1. hcp Li in P63/mmc, (0001) surface, 7.6 Å film: PBE density of states within about 0.2 eV of the Fermi level 0.529 states/eV per atom
2. ScInAl2O6 in R3, neutral Sc vacancy, 40-atom cell: PBEsol mean outward shift of the defect site's first shell of neighbours 0.155 Å, largest shift of a host atom 0.472 Å
3. AuCuSn2 in P-3m1, (10-10) surface, 11.0 Å film: PBEsol mean distance to the nearest neighbour 2.642 Å, distance between the film's outermost nuclei 9.399 Å, shortest distance between two atoms 2.612 Å
4. trigonal Si3Ge2Sn in P3m1, trigonal, (11-20) surface, 4.0 Å film, hydrogen-capped: HSE03 theoretical smallest direct gap 2.580 eV
5. orthorhombic CoFe in Cmmm, orthorhombic: PBEsol density of states within about 0.2 eV of the Fermi level 0.912 states/eV per atom, mean Fermi velocity 3.554 10⁵ m/s, spin polarisation near the Fermi level -62.33 %, largest spin moment on one atom 2.529 μB [measured: Fe0.5Co0.5 (alloy): ordered moment 2.9 μB (for Fe, neutron diffraction)]
6. C54 TiGe2, neutral v_{Ge} center, 36-atom cell, Ti-rich: PET-OMat-S (machine-learned potential) formation energy 0.80 eV
7. hexagonal Cu2Au7Zn3 in P-62m, hexagonal: PET-OMAD-S (machine-learned potential) bulk modulus 141 GPa
8. monoclinic BiSb5Te9 in Cm, monoclinic, atomically thin sheet, 1 layer: LDA ionization potential 5.25 eV